[r2SCAN] CaAgAsO4 (space group Cmcm): ∂Eg/∂p = 3.6 meV/GPa, calculated V(dE_g/dV) = -0.34 eV, calculated volume deformation potential of the minimum direct band gap = -1.19 eV, bulk modulus under hydrostatic loading = 95.4 GPa